First-principles data

At the r²SCAN level, chalcopyrite Ga₀.₅Al₀.₅P shows a net magnetic moment μ of 0.00 Bohr magnetons per atom.
At the r²SCAN level, BaSr₃Sc₂Ga₂O₁₀ (#4) shows an E_f of -3.06 eV per atom.
According to r²SCAN, TlPb₂LaSnSe₄S (#160) has an E_f of -1.02 eV per atom.
According to r2SCAN+U, spinel MgRh₂O₄ has a net magnetic moment μ of 0.00 Bohr magnetons per atom.
At the r²SCAN level, ZrTiIr₄Zn₂ (#123) shows a bulk elastic modulus of 233 GPa.
At the r2SCAN+rVV10 level, MgInSbTe (#160) shows a shear modulus μ of 17 GPa and a Young's modulus E of 45 GPa.
At the r²SCAN level, Cs4Rb2O (I4/mmm) shows a computed electronic band gap of 0.00 eV.
According to r²SCAN, Ti₂TcRu (#225) has an E_f of -0.70 eV per atom.
At the HSE06 level, VSbO₄ (#88) shows a valence band complexity factor Nv*K* from HSE06 of 5.1, a minimum effective mass of holes over all directions at the HSE06 level of 0.78 m_0, a mh* in the heaviest direction (HSE06) of 1.48 m_0, a smallest HSE06-calculated vertical energy distance from the hole band to the next band near the VB edge of 0.67 eV, an assured hole complexity factor calculated with the HSE06 hybrid functional of 5.1 and an assured hole DOS mass mdh calculated with the HSE06 hybrid functional of 2.74 m_0.
At the PBEsol, with HSE06's band energies level, WSe₂ (#194) shows a μ(m*_DOS/m0)^(3/2) for holes of 350 cm²/(V s) and a basal-plane μp of 800 cm²/(V s).
At the Boltzmann equation in r2SCAN level, Na₂LiTaNb₂O₆ (#63) shows a r2SCAN BTE coherent share of κ_lat at room temperature of 4.16 %, a mean fractional phonon linewidth ⟨Γ/ω⟩ at room temperature from r²SCAN of 1.3 % and a κl,avg (300 K, phonon BTE, r2SCAN) of 12.67 W m-1 K-1.
According to r2SCAN+rVV10, W₂SiS₆ (#164) has a V/N of 18.1 Å³ per atom.
According to derived from Eliashberg theory (on r2SCAN's linear response, with PBEsol's spin-orbit correction), HfNb₂Cu (#12) (spin-orbit: if heavy) has a Bc(0 K) of 229 mT.
According to r2SCAN+rVV10, GaAsHBr (Pmn21) has a net magnetic moment μ of 0.00 Bohr magnetons per atom.
According to r²SCAN, the (10-11) surface of Co2Sn3Se3 (R-3) (no spin) has an E_surf of 0.83 J m⁻².
According to r²SCAN, BaMgAsH (#129) has a computed electronic band gap of 1.74 eV.
According to HSE06, SnGe7B24 (Cm) has a V/N of 10.8 Å³ per atom.
At the r²SCAN level, SrHfS3 (R-3) shows a crystallographic density Dx of 4.74 g/cm^3, a formation energy with respect to competing phases of 46 meV/atom and a cohesive energy (E_coh) of 5.46 eV per atom.
At the HSE06 level, AgBe₃AlO₅ (#166) (temperature: 300) shows a relative contribution of four-phonon processes to the scattering of heat-carrying modes at room temperature, from the Boltzmann transport equation with HSE06 of 6.0 % and a HSE06 BTE mean free path Λ50 at 50% thermal conductivity accumulation at room temperature of 38.5 nm.
According to r²SCAN, the (001) surface plane of V₂MoSe (#129) has an E_surf of 0.07 J m⁻².
According to Ziman's formula (on r2SCAN's electron-phonon coupling, with PBEsol's spin-orbit correction), Co3SnGe2 (P6/mmm) (spin-orbit: if heavy) has a (1/ρ)(dρ/dT) of the phonon-limited resistivity at room temperature in r2SCAN with any SOC correction of 0.364 % per K.
According to r2SCAN+rVV10, CsScO₂ (#61) has a shear modulus μ of 22 GPa and a Young's modulus E of 58 GPa.
According to r2SCAN+rVV10, Cs₆CdPb₈ (#205) has a crystallographic density Dx of 5.49 g/cm^3, a formation energy with respect to competing phases of 38 meV/atom and a cohesive energy (E_coh) of 2.36 eV per atom.
At the GGA-PBEsol level, Sc₂Ti₂WIn (#123) shows a shear modulus μ of 47 GPa and a Young's modulus E of 122 GPa.